Formula  Symmetry  Theory  Result
CaVMnP2  I-4m2  HSE  computed band gap 0.00 eV
CaYPt2P2  P-3m1  r²SCAN  volume 19.5 Å³/atom
CrMnCoSi  F-43m  r²SCAN  reflectance (450 nm) 57 %; reflectance (550 nm) 54 %; reflectance (633 nm) 49 %; reflectance (650 nm) 50 %
LiTlY2Cl8  P2/m  r²SCAN+rVV10  hole mass (along b) 0.68 m_e; hole mass (at 8° from [10−1]) 1.9 m_e; hole mass (at 10° from [101]) 5.0 m_e
Sc8Co2Sn  C2/m  r²SCAN  plasma frequency 1.44 eV; rms Fermi velocity 1.54 ×10⁵ m/s; resistivity times mean free path 39.9 ×10⁻¹⁶ Ω m²; lowest plasma frequency 1.02 eV; highest plasma frequency 1.76 eV; resistivity times mean free path along best axis 27.3 ×10⁻¹⁶ Ω m²
KGaUBr6  P-31c  r²SCAN+U  sizes of spin moments (with spin-orbit coupling, U) 1.86 μB; net spin moment (with spin-orbit coupling) 1.90 μB per formula unit
Rb3Pt2O4  Cmcm  r²SCAN  mean electron effective mass 17.00 m_e
Ca2Al  I4/mmm  r²SCAN  mean Bader basin volume (Ca) 19.3 Å³; mean Bader basin volume (Al) 55.1 Å³
Ti3S4  C2/m  r²SCAN  magnetisation 0.12 T; spin polarisation at Fermi level 34 %
Ba3Nb6Si4O26  P-62m  HSE  computed band gap 3.87 eV
Ac3CoO6  Cmc21  r²SCAN+U  electrons per atom (filled shells, O 2p) 4.8; band centre from the valence band top (filled shells, O 2p) -1.86 eV
TlAg2CaCl8  P2/m  r²SCAN+rVV10 shifted to the HSE06 gap  refractive index at long wavelengths 3.20; electronic permittivity 10.2; refractive index at 589 nm 2.23; birefringence at long wavelengths 2.618; birefringence at 589 nm 1.016; onset of direct absorption at 1 per μm 0.57 eV
LiBiMgO4  Imma  r²SCAN  distance to the next valence band 0.00 eV
RbKGa3  I4/mmm  r²SCAN  electron mass (in the ab plane) 0.32 m_e; electron mass (along c) 0.28 m_e
C34H24Cl2O6  P-1  HSE  computed least direct gap 3.38 eV; computed band gap with spin-orbit coupling 3.33 eV
BiInGeO5  C2/c  r²SCAN  r2SCAN gap without the coupling 3.23 eV
MgTa4Se8  C2/m  r²SCAN  field gradient Vzz (Mg) -1.26 ×10²¹ V/m²; field gradient's asymmetry (Mg) 0.46; quadrupole coupling size (Mg) 6.07 MHz; highest NQR line (Mg) 1.75 MHz
LaAuSb  P63/mmc  r²SCAN+rVV10  sunlight absorbed by an opaque piece 50 %; daylight through a 10 nm film 23 %; width of hyperbolic range 0.00 eV; mean interband ε2 from 800 to 2500 nm 17
K6InS4  P63mc  r²SCAN+rVV10  mean Bader basin volume (K) 24.2 Å³; mean Bader basin volume (In) 19.1 Å³; mean Bader basin volume (S) 40.7 Å³
LiLu2IrO6  P21/c  r²SCAN  sizes of spin moments (with spin-orbit coupling, Ir) 0.70 μB
CsZnPuCl6  P312  r²SCAN+U  other spins edge below the valence band top 1.77 eV; other spins edge above the conduction band bottom 1.36 eV
CoIrGa2  Fm-3m  r²SCAN  electrons per atom (filled shells, Ga 4p) 2.3; band centre from the Fermi level (filled shells, Ga 4p) -4.86 eV
HoPdGa  Pnma  r²SCAN  formation energy -0.96 eV/atom
TiVMoRh  P4mm  r²SCAN  mean Bader basin volume (Ti) 9.7 Å³; mean Bader basin volume (V) 10.5 Å³; mean Bader basin volume (Mo) 18.3 Å³; mean Bader basin volume (Rh) 19.7 Å³